{"compound": "slab of Si(111) in which every first-layer atom is bonded to one CH3", "system": "etch step (*Si)3Si(CH3) + H2O(g) → (*Si)2Si(CH3)(OH) + *SiH (H2O breaking the Si-Si back bond), simulation box with 1.15 nm² in-plane area", "method": "HSE06-D3(BJ)//r2SCAN+rVV10 with a ωB97M-V cluster correction", "remark": "not checked against measurements", "adsorption energy E_ads before reaction (negative = exothermic) [eV]": -0.10, "energy of the product state with respect to the non-interacting reactants [eV]": 0.70}
{"compound": "F/α-cristobalite SiO2(101) at a coverage of 4.9 nm⁻²", "system": "etch step (*O)3SiF + HCl(g) → (*O)2SiClF + *OH (HCl breaking the Si-O back bond), simulation box with 1.63 nm² in-plane area", "method": "r2SCAN+rVV10", "remark": "not checked against measurements", "adsorption energy E_ads before reaction (negative = exothermic) [eV]": -0.21, "energy of the product state with respect to the non-interacting reactants [eV]": 0.73, "E(product) − E(separated reactants) at the best site found [eV]": 0.13}